r²SCAN predicts that the (110) face of Ti2CN [P4/mmm, #123] (film 10.7 angstroms in thickness) has a specific surface energy of 1.60 J m-2.

PW91 gives the (001) face of rock-salt scandium phosphide (film 10.5 angstroms in thickness) (remark: doubtful: it includes the strain energy of another functional's geometry) a specific surface energy of 0.72 J m-2.

r²SCAN predicts that the (11-20) face of ilmenite-type magnesium metasilicate (film 9.4 angstroms in thickness) has a specific surface energy of 1.57 J m-2.

r²SCAN gives the (010) face of AgInBi [Imm2, #44] (film 4.2 angstroms in thickness) (remark: doubtful: it includes the strain energy of another functional's geometry) a specific surface energy of 0.38 J m-2.